Cu substituting for Ni (site 3 of 3) in Fe2Co3Ni3 (space group Pmmm) (1 in 12) was studied in DFT (PBEsol), where its lattice constant a equals 3.472 Å, its lattice constant b equals 3.474 Å, its lattice constant c equals 7.041 Å, its mean distance from the doped site to its 12 nearest neighbours equals 2.483 Å and its change in volume per atom equals 0.261 %.